Calculated properties

tetragonal ordered RhZn0.5Mg0.5 (No. 123)
functional: DFT (r2SCAN)
ΔE_f: -0.45 eV/atom

tetragonal Cu2NiNb (No. 99), keeping the MoNiCu2 lattice
functional: DFT (PBEsol)
remark: without LO-TO splitting
highest optical phonon frequency at Γ: 287 1/cm

hexagonal Al3NP2 (No. 186)
functional: DFT (LDA)
remark: doubtful: it includes the strain energy of another functional's geometry
ΔE_f: -0.71 eV/atom

tetragonal Ga3La2Ba (No. 123)
functional: MACE-MPA-0 (machine-learned potential)
elastic tensor component C44: 27.73 GPa
Voigt-Reuss-Hill Poisson ratio ν_VRH: 0.281
longitudinal wave speed c_L in a polycrystal: 3.222 km/s
polycrystalline transverse sound velocity: 1.778 km/s
elastic Debye temperature θ_D: 192.3 K

rhombohedral IrLa2Ca (No. 166)
functional: hybrid DFT (HSE06)
K_0: 25 GPa

Ag2CuSbS4 (I-4)
functional: TASK
effective mass of electrons: 0.14 mₑ

orthorhombic Al4GeHfO10 (No. 38), at a pressure of 10 GPa
functional: DFT (PBEsol)
remark: without LO-TO splitting
highest optical phonon frequency at Γ: 923 1/cm

tetragonal InPdHf2 (No. 123)
functional: DFT (r2SCAN)
volumetric mass density: 12.26 g/cm^3
mean nearest-neighbour (NN) spacing: 2.929 Å
a: 3.089 Å
cell parameter along the c axis: 8.203 Å
average nearest-neighbor distance at the 12-coordinate Pd site: 2.947 Å